Computed values

compound	space group	functional	magnetic moment [μB per atom]
scheelite-type SrMoO4	I41/a	r2SCAN+U	0.0
Ag<sub>2</sub>GeTe<sub>2</sub>S	Cmc2<sub>1</sub>	r2SCAN	0.0
PbGe<sub>7</sub> (lead germanide)	P-43m	r2SCAN+rVV10	0.0
Mn<sub>3</sub>Co<sub>4</sub>Si (manganese cobalt silicide)	Im-3m	r2SCAN	1.6